According to DFT-PBEsol, chalcopyrite GaAlAs2(110) surface (14.0 Å thick layer) has an ionization potential of 5.13 eV.
According to DFT (LDA), La3Cu4P4 in Immm has an electronic density of states near the Fermi level (within about 0.4 eV) of 0.372 states/eV per atom.
According to DFT-r2SCAN, the (100) surface of Ni3Al2 in Fdd2 (8.4 Å film) has a γ_surf of 2.08 J/m2.
At the DFT-r2SCAN level, As-site Te (site 1 of 3) in In5Ga3As3Sb5 in Cm (1 of 6 replaced) shows a computed energy gap between occupied and unoccupied states of 0.000 eV.
At the DFT-HSE06 level, Zr2Ta3Si4(010) surface in P21/c (13.6 Å thick layer) shows a work function Φ of 3.61 eV.
At the AM05 level, Ag-site Re in AgBC4N4 (silver tetracyanoborate) in P-43m (1 of 4 replaced) shows a computed width of the largest electronic gap close to E_F of 1.396 eV and a computed energy gap between occupied and unoccupied states of 0.000 eV.
According to MACE-MPA-0 (machine-learned potential), ScHf2Rh4Zn in R-3m (remark: doubtful: the cell is unstable against strain in DFT) has an elastic modulus C44 of 33.51 GPa, a VRH Poisson's ratio of 0.385, a longitudinal sound speed in the polycrystalline material of 4.449 km s⁻¹, a polycrystalline shear wave velocity of 1.921 km s⁻¹ and an elastic-constant Debye temperature T_D of 255.5 K.
At the HSE06+D3(BJ) level, a neutral interstitial H atom in Hf4Se5Te3 in Pm (24-atom host supercell, chemical potentials taken from the elemental phases) (remark: doubtful: it includes the strain energy of another functional's geometry) shows an E_form of 1.20 eV.
At the LAK level, a neutral Mg-on-Pt antisite in MgPtTe in F-43m (24-atom cell, from the pure elements) (remark: doubtful: it includes the strain energy of another functional's geometry) shows an E_form of 3.24 eV.
At the DFT-HSE06 level, Hg-site In (next to 4 Te) in Cd3Hg2STe4 in R3m (1 of 8 replaced) shows a computed width of the largest electronic gap close to E_F of 0.392 eV and a computed energy gap between occupied and unoccupied states of 0.000 eV.
At the mBEEF level, FrKI2(10-10) surface in R-3m (12.0 Å thick layer) (remark: doubtful: it includes the strain energy of another functional's geometry) shows a γ_surf of 0.24 J/m2.
At the DFT-PBEsol level, ZrCr6Ge6 in P6/mmm (remark: without LO-TO splitting) shows a highest Γ-point phonon frequency of 345 cm^-1.